Computed values

1. gallium antimonide GaSb, B-for-Sb substitution (B_Sb), charge state -2: DFT (PBEsol) B-Ga bond length (4 nearest Ga atoms) 2.13 Å